Computed values

When a two-dimensional structure of Mo2S2SeTe (isotropic in-plane strain of +2.4%) is calculated with GGA-PBEsol (remark: doubtful), the CBM depth below vacuum is 4.51 eV.

When a sheet of SnInBiTe4 (+3% uniaxial strain along a shortest lattice vector, other dimensions held) is calculated with HSEsol (remark: doubtful), the CBM depth below vacuum is 4.28 eV.

We ran DFT-LDA on a two-dimensional structure of ZrSSe (remark: doubtful) and found that its CBM depth below vacuum is 5.85 eV.

We ran GGA-PBEsol on a two-dimensional structure of WMoS3Te (isotropic in-plane strain of +0.8%) (remark: doubtful) and found that its CBM depth below vacuum is 4.53 eV.

We ran HLE17 on a two-dimensional structure of ordered AlTe0.5Se0.5 (remark: doubtful) and found that its CBM depth below vacuum is 4.42 eV.

When a sheet of GeBiSbTe4 (+1.2% biaxial strain in its plane) is calculated with HLE17 (remark: doubtful), the CBM depth below vacuum is 6.15 eV.

We ran r²SCAN on a sheet of SnPbSe2 (on the lattice of SnHgSe2) (remark: doubtful) and found that its CBM depth below vacuum is 4.98 eV.

We ran HSE on a two-dimensional structure of CoCrS2Br2 (uniaxially strained by -1% along a shortest lattice vector) and found that its CBM depth below vacuum is 5.24 eV.

When a two-dimensional structure of Tl2O (thallium(I) oxide) is calculated with WC, the CBM depth below vacuum is 4.18 eV.

We ran rev-vdW-DF2 on a sheet of As2Se3 and found that its CBM depth below vacuum is 4.62 eV.

When a two-dimensional structure of CdBr2 (cadmium bromide) (in-plane uniaxial ε = +2%, ⊥ shortest lattice translation) is calculated with r²SCAN, the CBM depth below vacuum is 3.75 eV.

We ran r²SCAN on a two-dimensional structure of ZnCl2 (zinc chloride) (isotropic in-plane strain of -0.75%) and found that its CBM depth below vacuum is 2.79 eV.

We ran HSEsol on a two-dimensional structure of InF (indium monofluoride) and found that its CBM depth below vacuum is 2.84 eV.

We ran HLE17 on a two-dimensional structure of ordered GeSe0.5Te0.5 (remark: doubtful) and found that its CBM depth below vacuum is 4.38 eV.

When a two-dimensional structure of CdSnSeTe (isotropic in-plane strain of +1%) is calculated with GGA-PBEsol (remark: doubtful), the CBM depth below vacuum is 4.59 eV.

When a sheet of W2MoS6 is calculated with GGA-PBEsol, the CBM depth below vacuum is 3.98 eV.

We ran GGA-PBEsol on a two-dimensional structure of BiOF (bismuth oxyfluoride) and found that its CBM depth below vacuum is 3.12 eV.

When a sheet of SnGeS4 is calculated with r²SCAN, the CBM depth below vacuum is 5.54 eV.

We ran HSEsol on a sheet of InCl3 and found that its CBM depth below vacuum is 3.88 eV.

We ran vdW-DF-C09 on a two-dimensional structure of InSe (indium monoselenide) (uniaxially strained by +1.6% along a shortest lattice vector) and found that its CBM depth below vacuum is 4.42 eV.

We ran GGA-PBEsol on a sheet of Sb2Te3 and found that its CBM depth below vacuum is 4.12 eV.

When a two-dimensional structure of AmOI is calculated with PBEsol+U, the CBM depth below vacuum is 4.63 eV.

When a two-dimensional structure of HfZrTi2Se8 is calculated with r²SCAN, the CBM depth below vacuum is 5.40 eV.

We ran r²SCAN on a two-dimensional structure of TiCl3 (titanium trichloride) (uniaxially strained by +4% along a shortest lattice vector, transverse dimensions unchanged) and found that its CBM depth below vacuum is 5.21 eV.